Computed values

Within RPBE at r²SCAN's lattice, a nearest-neighbor Mg_Si–Va_C pair in 4H-carborundum (4H polytype, charge 0, Cs symmetry, local vibrational mode: the 2nd highest of 3, mostly of atoms other than the defect's Mg, in a phonon gap) (remark: its lab check passed, but had no case like this) is found to have a mode frequency (harmonic) of 689 1/cm. diffusion of the pair of substitutional Nb and a vacancy on Al sites along the Σ5 (310)[001] symmetric tilt grain boundary in CsCl-type IrAl was studied in r2SCAN (remark: not checked against measurements), where its migration activation energy Ea,m parallel to [001] equals 2.86 eV, its migration activation energy Ea,m parallel to [13̄0] equals 5.31 eV, its lowest-direction migration energy relative to bulk equals -1.03 eV and its migration barrier in the easiest direction minus the bulk's, plus the segregation energy equals -2.54 eV. Within RPBE//rev-vdW-DF2, the reaction Rh(CH2CHCHCH2)(Cp)* → Rh(Cp)* + CH2CHCHCH2* on Rh(211) precovered with 11.2 H per nm² (lateral cell area: 1.78 nm²) (remark: it binds differently on the clean surface) is found to have a transition-state energy relative to that on the clean surface, both referenced to the gas phase of 1.25 eV. A Ga atom (bonded to 4 O; 3.93 Å from the defect) at two interstitial H from a split H2 (charge 0; as one H on metal and a hydroxyl; the metals nearest to either H are Zn at 1.7 Å, Zn at 1.7 Å, Zn at 2.3 Å, Ga at 2.4 Å and Ga at 2.6 Å) in InGaZnO₄ (amorphous, low density, 5.53 g/cm³) was studied in r2SCAN (remark: such values missed their lab check; a learned potential made the glass), where its ⁷¹Ga quadrupole coupling constant (C_Q) equals 19.3 MHz and its electric field gradient asymmetry parameter equals 0.69. Within HSE06 on r²SCAN geometries, an H atom (neighbours Zn at 1.57 Å (which has 3 O), Zn at 1.84 Å (4 O); nearest O at 2.30 and 2.60 Å) at interstitial H (charge -1; as H on metal; nearest metals Zn at 1.6 Å, Zn at 1.8 Å, Zn at 2.6 Å, Ga at 2.9 Å and Ga at 3.4 Å) in non-crystalline In–Ga–Zn oxide with [In]:[Ga]:[Zn] = 1:3:6 (remark: such values missed their lab check, which had only other elements; a learned potential made the glass; usually not the lowest form at this charge; includes a lasting rearrangement of the glass) is found to have a C_Q(²H) of 0.057 MHz and an electric field gradient asymmetry parameter of 0.61. Within LAK on r²SCAN geometries, a Zn atom (bonded to 4 O; 3.77 Å from the defect) at interstitial H (charge +1; as a hydroxyl; nearest metals Zn at 2.3 Å, Zn at 2.4 Å, In at 2.5 Å, Zn at 2.5 Å and Zn at 2.6 Å) in amorphous In-Zn oxide (In:Zn = 1:2) (remark: such values missed their lab check; a learned potential made the glass) is found to have an electric quadrupole interaction constant C_Q(⁶⁷Zn) of 32.4 MHz. an extra Rb atom in porous organosilicate glass (SiCOH) with two methyl groups to three Si (charge +1, Fermi level at mid-gap, mean over cells' lowest sites) was studied in r²SCAN+rVV10 on r²SCAN geometries (remark: not checked against measurements; the glass is a bond-switching model), where its heat of solution relative to bulk Rb equals -1.99 eV and its solution energy (atomic Rb reference) equals -2.82 eV. Within HSE06, a Rh_Hf center in ordered Hf₀.₅Zr₀.₅O₂ (Pc) (μ_tot(q = +1) = 2 μB, μ_tot(q = 0) = 1 μB) (remark: the host also self-traps holes; such energies were too low in their lab check) is found to have a vertical PL energy, valence band hole captured by the defect at q = 0 of 0.19 eV and an E_opt (vertical), hole photoionization to the valence band from charge +1 of 2.10 eV.